## Ba2 P1 Pd6 Sn1 (R-3m), neutral V_Pd, 30-atom cell, chemical potentials of the pure elements
PET-OMAD-S (machine-learned potential) results
formation energy: 1.10 eV

## Sr2Rh4InAs3 (P-4m2), neutral Rh vacancy (site 1 of 3), 30-atom cell, from the pure elements
optB86b-vdW results
remark: doubtful: it includes the strain energy of another functional's geometry
formation energy: 1.01 eV

## Fe8 Sc3 Ti1 (R3m), neutral V_Sc (next to 12 Fe, 1 Sc and 3 Ti), 36-atom cell, chemical potentials of the pure elements
PET-OMat-S (machine-learned potential) results
formation energy: 3.42 eV

## Ag12 Cu1 In3 (P4/mmm), neutral V_Ag (site 2 of 5), 32-atom cell, chemical potentials of the pure elements
r2SCAN meta-GGA results
formation energy: 0.63 eV

## La1 Ni4 Sc1 (F-43m), neutral V_Ni, 24-atom cell, chemical potentials of the pure elements
r²SCAN+rVV10 results
formation energy: 1.71 eV

## ordered NbAs0.125P0.875 (Cmm2), neutral As_Nb (site 2 of 5), 32-atom cell, chemical potentials of the pure elements
MACE-MPA-0 (machine-learned potential) results
formation energy: 3.50 eV

## Co1 Fe1 Ni4 S8 (I-4m2), neutral Co_i, 28-atom cell, chemical potentials of the pure elements
r²SCAN+rVV10 results
formation energy: 0.49 eV

## Mg1 Pb1 Se6 Sn4 (P2/m), neutral V_Se (site 3 of 4), 24-atom cell, chemical potentials of the pure elements
SevenNet-0 (machine-learned potential) results
formation energy: 1.44 eV

## In5As2Sb3 (Cm), neutral In-on-Sb antisite (site 1 of 2), 30-atom cell, from the pure elements
HSE06 hybrid DFT results
remark: doubtful: it includes the strain energy of another functional's geometry
formation energy: 1.97 eV

## Al2 Au4 Mg1 Y1 (R-3m), neutral V_Mg, 32-atom cell, chemical potentials of the pure elements
DFT (PBEsol) results
formation energy: 1.05 eV

## Y2Pt9Ag (P4/mmm), neutral Pt-on-Y antisite, 24-atom cell, from the pure elements
r2SCAN meta-GGA results
remark: doubtful
formation energy: 4.53 eV

## La3 P2 (R-3m), neutral V_P, supercell size: 35 atoms, chemical potential limit: P-rich
vdW-DF2 results
remark: doubtful: it includes the strain energy of another functional's geometry
formation energy: 3.73 eV